When the gas-phase reaction SnHMe3 → SnHMe2 + Me is calculated with ωB97M-V//PBE0-D3(BJ), the bond dissociation enthalpy at 298 K is 292.7 kJ/mol, the Gibbs energy of reaction at 298 K and 1 bar is 244 kJ/mol, the Gibbs energy of reaction at 500 K and 1 bar is 210 kJ/mol and the Gibbs energy of reaction at 700 K and 1 bar is 176 kJ/mol.
We ran PBE0-D3(BJ)//ωB97X-D3(BJ) on the gas-phase dissociation SnH2(thf) → SnH2 + THF (thf: tetrahydrofuran) (remark: not checked against measurements) and found that its bond dissociation energy at 0 K is 0.69 eV.
We ran r2SCAN on r2SCAN+rVV10 geometries on the reaction Si-O + HCl → Si-Cl + H-O of one molecule with one Si-O bond in organosilicate glass (SiCOH) with two methyl groups to three Si (modelled as Si27C18O45H54) (at one 1.62 Å bond picked as typical, with the attacked Si bonded to 4 O, and the leaving O to 2 Si at an angle of 139° to the bond) (remark: barely checked against measurements; the glass is a bond-switching model; probably about 0.2 eV too low, to judge by coupled cluster on molecules) and found that its transition-state energy (relative to the free gas and the empty glass) is 1.52 eV and its activation barrier (from the molecule's lowest state beside the bond) is 1.71 eV.
We ran r2SCAN on antisite N on the O sublattice paired with a vacant O site in Si2N2O (space group Cmc21, No. 36) (charge state -1) and found that its Bader charge of N (mean over 2 atoms 3.5 Å from the defect's centre) is -2.30 e, its Bader charge of Si (one atom 3.7 Å from the defect's centre) is 3.12 e, its Bader charge of N (mean over 2 atoms 3.8 Å from the defect's centre) is -2.31 e and its Bader charge of O (one atom 3.9 Å from the defect's centre) is -1.64 e.
When a Ga atom (bonded to 4 O at 1.81 to 1.92 Å) in amorphous InGaZnO4 with a low mass density of 4.75 g cm⁻³ (defect-free quenched configuration #4) is calculated with r2SCAN with semicore states (remark: such values missed their lab check; a learned potential made the glass), the quadrupole coupling C_Q of ⁷¹Ga is 34.8 MHz.
We ran PBEsol ΔSCF on r2SCAN+rVV10 geometries on an O atom (in C3H9O3Si; bonded to 2 O) of the adsorbed product of the step O-SiMe3* + O3 → O-SiMe2(CH2-OOOH)* (earlier: SiMe3(NMe2) binds at O-H and loses NMe2 as HNMe2) on α-cristobalite SiO2 (101) with silanol number αOH = 4.9 nm⁻² (single silanols) (at a coverage of 0.61/nm²) (remark: its lab check passed, but had no case like this; the product may have lower forms; less sure, as electrons probably drifted into a level that the hole pulls down) and found that its core-level O 1s binding energy (from the vacuum level of the adsorbate-free surface, calibrated to one measured line) is 540.51 eV and its core-level O 1s binding-energy shift (relative to the substrate's own line) is 2.56 eV.
We ran harmonic transition-state theory on RPBE//rev-vdW-DF2 on the elementary step Al(CH3CH(CH2)CH3)3Cl* → Al(CH3CH(CH2)CH3)2Cl* + CH3CH(CH2)CH3* over the Al–Sc-terminated (111) surface of Al3Sc and found that its log10 of the forward rate constant in s⁻¹ (200 °C) is 4.3, its log10 of the forward rate constant in s⁻¹ (300 °C) is 5.8, its log10 of the forward rate constant in s⁻¹ (400 °C) is 6.9 and its log10 of the backward rate constant in s⁻¹ (300 °C, per site at unit coverages) is 1.1.
We ran HSE06 + transition-state theory with a kT/h prefactor on an O vacancy near the interface of amorphous Al2O3 on amorphous In3GaZn2O8 (2.2 Å into the amorphous Al2O3 from interface 1, total charge +2, reaction: H in the O vacancy + H on a nearby anion → the vacancy + H2) (remark: one path at one site in one model; the reactants have a lower arrangement; not checked against measurements) and found that its log10 of the zero-point-corrected forward rate per second (at 125 °C) is 2.4 and its log10 of the zero-point-corrected forward rate per second (at 400 °C) is 6.9.
When a 5-layer stack of WS2 in AbA BcB CbC BaB AcA stacking (site order: bottom to top, uppercase = anion) is calculated with HSE06-D3(BJ) on r2SCAN+rVV10 geometries (remark: not checked against measurements), the electrostatic potential step (vacuum above minus below) is -146.8 mV and the out-of-plane 2D polarization (positive upward) is -1.300 pC/m.
We ran rev-vdW-DF2 on the band of the antisymmetric C-H stretch of CH3 bonded to N (the 2nd highest in wavenumber of 3 such; one mode per cell) at the reacting site after the step O-H* + Hf(NEtMe)4 → O-Hf(NEtMe)3* + HNEtMe on Ge(100)-(2×1), with one OH and one H on each dimer, and every OH on the same side of the row (1.3 nm² cell) (remark: the product may have lower forms) and found that its mean length of the stretching bonds is 1.104 Å.
We ran rev-vdW-DF2//r2SCAN+rVV10 on the reaction SiH2Cl2(g) → SiHCl2* + H* (dissociative adsorption; SiHCl2 goes to the As atom and H to the Si atom) at the two atoms of one dimer (bare Si and bare As) on clean Si(001)-2×1 (2.36 nm² cell) (remark: r2SCAN+rVV10 missed its lab check on barriers) and found that its activation barrier (from the adsorbed state) is 0.69 eV, its transition-state energy (relative to the separated reactants) is 0.23 eV, its reverse barrier is 1.40 eV and its overall barrier (largest rise from any state to a later one) is 0.69 eV.
We ran HSE06 + transition-state theory with a kT/h prefactor on a Si3≡Si• dangling bond near the SiO2/Si(001) interface (0.7 Å into the Si from interface 2, total charge +1, reaction: Si-H + H on an anion → bare Si + H2) (remark: one path at one site in one model; an end point may not be fully relaxed; this method missed its lab check) and found that its log10 of the zero-point-corrected reverse rate per second (at 125 °C) is 8.6 and its log10 of the zero-point-corrected reverse rate per second (at 400 °C) is 10.6.